Calculated properties

Hf3ZrTi2N6 [Pm, No. 6] (+1.5% isotropic strain within the (001) plane) was studied in PET-OMAD-S (machine-learned potential), where its volume equals 11.0 Å³/atom. Within DFT-PBE, InGaPAs [R3m] (remark: doubtful: the gap is so narrow that the bands may be crossed or inverted) is found to have a computed smallest direct gap of 0.081 eV. ferroelectric LN was studied in GW (G₀W₀@PBE), where its computed band gap equals 5.01 eV. When LiNbO3 (R3c) is measured, the band gap is 4.0 eV (approximate). FeCdSi2 [Pmn21, No. 31] (P = 6 GPa) was studied in DFT-PBEsol, where its volume equals 15.2 Å³/atom. KLaCd2O4 [P4/mmm, No. 123] was studied in SevenNet-0 (machine-learned potential), where its shear modulus (Hill average) equals 26.97 GPa, its Young's modulus (Hill average) equals 68.63 GPa, its elastic constant C11 equals 149.1 GPa, its elastic constant C12 equals 88.09 GPa, its elastic constant C13 equals 2.91 GPa and its elastic constant C33 equals 57.50 GPa. Within SevenNet-0 (machine-learned potential), BaCaFeH6 [F-43m] is found to have a shear modulus (Hill average) of 13.68 GPa, a Young's modulus (Hill average) of 36.72 GPa, an elastic constant C11 of 71.24 GPa, an elastic constant C12 of 22.56 GPa and an elastic constant C44 of 9.11 GPa. NbMoN2 [P63/mmc, No. 194] (uniaxially strained by +0.8% along [0001]) was studied in MACE-MPA-0 (machine-learned potential), where its volume equals 10.4 Å³/atom. Within DFT (LDA), AgNO3 [R-3c] is found to have a mean electron mass of 1.81 m_e.